DFT results

compound; symmetry; functional; remark; enthalpy of mixing ΔH_mix from the I-4 end members RbK2ReO4 and RbNa2ReO4 [meV/atom]
RbKNaReO4; I-4, No. 82; SCAN+rVV10; doubtful: the cell and its end members may not have kept one structure; -14.93